Computed values

Calculations on the reaction HfCl4 → HfCl3* + Cl* at a full inhibitor layer of pyridine (bound by pyridine → pyridine*; 2.5 per nm²) on Ru (0001), bare (1.57 nm² periodic slab model) with r2SCAN+rVV10 (remark: the inhibitors move aside, over an unknown barrier) yield a dTS(Hf–Cl), reacting atoms of 2.91 Å, a dTS(Hf–Ru), reacting atoms of 3.25 Å and a dTS(Cl–Ru), reacting atoms of 2.81 Å.